DFT results

With r2SCAN+rVV10, we obtain for the reaction Ru(CO)3(tmm·H)* + H2 → Ru(CO)2(tmm·H)(H2)* + CO on methylated amorphous SiO2 (a model of SiOCH), with 2.8 Si-CH3 and 1.4 OH per nm², carrying the product of O-H* + Ru(tmm)(CO)3 → O-Ru(CO)3(tmm·H)* (1.45 nm² cell) (remark: not checked against measurements; a lower path may exist; one patch of a glass that a learned potential made; the precursor's own reaction is doubtful; the slab may have a lower form) an E$_{TS}$ − E$_{IS}$, with the adsorbed state as initial state (IS) of 1.59 eV and a transition-state level, with the zero of energy at the separated reactants of 1.53 eV.

With rev-vdW-DF2//r2SCAN+rVV10, we obtain for the reaction Hf(NMe2)4 → Hf(NMe2)3* + NMe2* (dissociative adsorption) on bare GaAs(110) facet (1.35 nm² cell) (remark: r2SCAN+rVV10 missed its lab check on barriers; the saddle may be that of another motion) a surface reaction barrier from the adsorbed reactant, E$_{act}$ of 0.71 eV, a ΔE‡ measured from the infinitely separated reactants of -0.75 eV, a reverse barrier height E$_b$,rev of 0.10 eV and an effective energy barrier (largest climb from any state to any later state on the path) of 0.71 eV.

Calculations on the reaction H2O(g) → OH* + H* (dissociative adsorption) at the two atoms of one dimer (bare Ge and bare Ge) on 2×1-reconstructed clean Si(001) (2.36 nm² cell) with HSE06-D3(BJ)//r2SCAN+rVV10 (remark: r2SCAN+rVV10 missed its lab check on barriers; the adsorbed state is at another site) yield a surface reaction barrier from the adsorbed reactant, E$_{act}$ of 1.21 eV.

Calculations on the etch step (*Si)2(*SiH)Si(OH) + H2O(g) → (*Si)2Si(OH)2 + *SiH2 (H2O breaking the Si-Si dimer bond) on Si(100) 2×1 with each dimer OH-capped on one atom and H-capped on the other, the OH-capped atoms all on the same side of the row (1.18 nm² cell) with HSE06-D3(BJ)//r2SCAN+rVV10 (remark: r2SCAN+rVV10 missed its lab check on barriers) yield a forward activation barrier starting from the adsorbed reactant of 1.48 eV, a relative energy of the transition state, with the separated reactants as zero of 0.85 eV and a transition-state energy relative to the final state, E$_{TS}$ − E$_{FS}$ of 1.73 eV.

Calculations on the reaction N-H* + SiH2(NHtBu)2 → N-SiH2(NHtBu)* + tBuNH2 (first ligand exchange) on β-Si3N4(0001) with 6.0 NH2 and 6.0 NH per nm² (1.50 nm² cell) with r2SCAN+rVV10 (remark: this method missed its lab check on barriers) yield a surface reaction barrier from the adsorbed reactant, E$_{act}$ of 1.44 eV, a ΔE‡ measured from the infinitely separated reactants of 0.75 eV, an activation energy of the reverse reaction starting from the adsorbed products of 1.74 eV and a maximum uphill energy along the full pathway through desorption, from any state to any later one of 1.44 eV.

Calculations on the etch step *MoF + *F → MoF2(g) (the Mo is an adatom, and takes F from the terrace) on (110) surface of molybdenum carrying 0.9 F per nm² on the terrace (1.12 nm² cell) with RPBE//r2SCAN+rVV10 (remark: not checked against measurements; a higher saddle may lie on the way) yield an activation energy of 0.61 eV and an E$_a$,rev (from the adsorbed products) of 0.20 eV.

Calculations on the reaction O-H* + RuCpEt(CO)2 → O-Ru(C5H5)(CO)2* + C2H6 (RuCpEt(CO)2 = dicarbonyl(cyclopentadienyl)(ethyl)ruthenium) on a-Al$_2$O$_3$ (7.2 OH/nm²) (1.11 nm² cell) with optB88-vdW//r2SCAN+rVV10 (remark: r2SCAN+rVV10 missed its lab check on barriers; includes a surface proton's move; one patch of a glass that a learned potential made; the saddle may be that of another motion; the slab has a lower form) yield an E$_{TS}$ − E$_{IS}$, with the adsorbed state as initial state (IS) of 1.64 eV.

Calculations on the reaction GeH4(g) → GeH3* + H* (dissociative adsorption; GeH3 goes to the Ge rest atom and H to the Ge adatom) at an adatom and the nearest rest atom (bare Ge and bare Ge) on clean Ge(111)-2×2 adatom surface (1.66 nm² cell) with rev-vdW-DF2//r2SCAN+rVV10 (remark: r2SCAN+rVV10 missed its lab check on barriers) yield a surface reaction barrier from the adsorbed reactant, E$_{act}$ of 0.90 eV, a ΔE‡ measured from the infinitely separated reactants of 0.65 eV, a reverse barrier height E$_b$,rev of 1.36 eV and an effective energy barrier (largest climb from any state to any later state on the path) of 0.90 eV.

With r2SCAN+rVV10, we obtain for the reaction HfCp2Me2 → Hf(C5H5)2Me* + Me* (HfCp2Me2 = bis(cyclopentadienyl)dimethylhafnium) on clean (110) facet of W (1.13 nm² cell) (remark: this method missed its lab check on barriers; the adsorbed molecule has a nearly broken bond) an E$_{TS}$ − E$_{IS}$, with the adsorbed state as initial state (IS) of 2.01 eV.

Calculations on the reaction Ru(dmbd)(CO)3 → Ru(dmbd)(CO)2* + CO* (Ru(dmbd)(CO)3 = tricarbonyl(2,3-dimethylbutadiene)ruthenium) at a full inhibitor layer of pyridine (bound by pyridine → C5H4N* + ½ H2; 4.5 per nm²), less one molecule per cell, on bare (100) face of TiN (1.78 nm² cell) with optB88-vdW//r2SCAN+rVV10 (remark: not checked against measurements; its electronic state is in doubt) yield an E$_{TS}$ − E$_{IS}$, with the adsorbed state as initial state (IS) of 1.46 eV.

With RPBE//r2SCAN+rVV10, we obtain for the reaction Mo(NtBu)2(NMe2)2 → C12H29MoN4* + H* (by C-H scission; Mo(NtBu)2(NMe2)2 = bis(tert-butylimido)bis(dimethylamido)molybdenum) on clean (111) facet of Cu (1.48 nm² cell) (remark: r2SCAN+rVV10 missed its lab check on barriers) an E$_{TS}$ − E$_{IS}$, with the adsorbed state as initial state (IS) of 0.98 eV and a transition-state level, with the zero of energy at the separated reactants of 2.92 eV.

Calculations on the reaction GaCl3(g) → GaCl2* + Cl* (dissociative adsorption; GaCl2 goes to the P atom and Cl to the In atom) at the two atoms of one dimer (bare In and bare P) on clean InP(001)-2×4 with mixed dimers (2.77 nm² cell) with RPBE//r2SCAN+rVV10 (remark: r2SCAN+rVV10 missed its lab check on barriers; the saddle may be that of another motion) yield a surface reaction barrier from the adsorbed reactant, E$_{act}$ of 0.32 eV, a ΔE‡ measured from the infinitely separated reactants of -0.99 eV, a reverse barrier height E$_b$,rev of -0.03 eV and an effective energy barrier (largest climb from any state to any later state on the path) of 0.35 eV.

With r2SCAN+rVV10, we obtain for the reaction O-W(NtBu)2(NMe2)* + H2O → O-W(NtBu)2(OH)* + HNMe2 (co-reactant's ligand exchange; following O-H* + W(NtBu)2(NMe2)2 → O-W(NtBu)2(NMe2)* + HNMe2; the grafted W is bonded to one O and one OH of the surface) on a-InGaZnO$_4$ with 6.9 OH/nm² (1.16 nm² cell) (remark: this method missed its lab check on barriers; a higher saddle may lie on the way; one patch of a glass that a learned potential made) a surface reaction barrier from the adsorbed reactant, E$_{act}$ of 1.12 eV, a ΔE‡ measured from the infinitely separated reactants of 0.12 eV and an activation energy of the reverse reaction starting from the adsorbed products of 0.67 eV.

With RPBE//r2SCAN+rVV10, we obtain for the etch step *OH + *OH → *O + H2O(g) (H2O forming from OH and a neighbouring OH; once the site has reacted with 2 HBr) on uncovered amorphous HfO$_2$ surface (1.19 nm² cell) (remark: not checked against measurements; one patch of a glass that a learned potential made; the initial surface may have a lower form) an activation energy of 1.27 eV, an E$_a$,rev (from the adsorbed products) of 0.85 eV and an effective activation energy E$_a$,eff (largest uphill climb from any state to a later one, desorption included) of 1.27 eV.

With rev-vdW-DF2//r2SCAN+rVV10, we obtain for the reaction O-H* + Hf(MeCp)2Me(OMe) → O-Hf(MeCp)2(OMe)* + CH4 (Hf(MeCp)2Me(OMe) = methoxo(methyl)bis(methylcyclopentadienyl)hafnium) on amorphous MoO$_3$ with an OH density of 4.1 nm⁻², as a model of native Mo oxide (1.46 nm² cell) (remark: r2SCAN+rVV10 missed its lab check on barriers; a lower, reacted state exists; an electron probably moves on adsorption; from a constrained structure, not a true saddle; one patch of a glass that a learned potential made) an E$_{TS}$ − E$_{IS}$, with the adsorbed state as initial state (IS) of 0.74 eV.

With HSE06-D3(BJ)//r2SCAN+rVV10, we obtain for the reaction CH3Cl(g) → CH3* + Cl* (dissociative adsorption; CH3 goes to the Si atom and Cl to the C atom) at an atom of a step's edge and the lower terrace's nearest (bare Si and bare C) on otherwise H-covered 4H-SiC(000-1) with bilayer steps (2.62 nm² cell) (remark: r2SCAN+rVV10 missed its lab check on barriers; a lower path may exist) a surface reaction barrier from the adsorbed reactant, E$_{act}$ of 0.84 eV, a ΔE‡ measured from the infinitely separated reactants of -0.06 eV and a reverse barrier height E$_b$,rev of 2.78 eV.

Calculations on the reaction SiH3CH3(g) → SiH2CH3* + H* (dissociative adsorption; SiH2CH3 goes to the P atom and H to the Si atom) at the two atoms of one dimer (bare Si and bare P) on 2×1-reconstructed clean Si(001) (2.36 nm² cell) with RPBE//r2SCAN+rVV10 (remark: r2SCAN+rVV10 missed its lab check on barriers) yield a surface reaction barrier from the adsorbed reactant, E$_{act}$ of 0.35 eV, a ΔE‡ measured from the infinitely separated reactants of 0.52 eV, a reverse barrier height E$_b$,rev of 1.48 eV and an effective energy barrier (largest climb from any state to any later state on the path) of 0.52 eV.

Calculations on the reaction Hf(NMe2)4 → C8H23HfN4* + H* (by C-H scission; Hf(NMe2)4 = tetrakis(dimethylamido)hafnium) on clean (0001) facet of Ru (1.01 nm² cell) with r2SCAN+rVV10 (remark: this method missed its lab check on barriers; crowded by its periodic images) yield an E$_{TS}$ − E$_{IS}$, with the adsorbed state as initial state (IS) of 0.43 eV and a transition-state level, with the zero of energy at the separated reactants of -3.57 eV.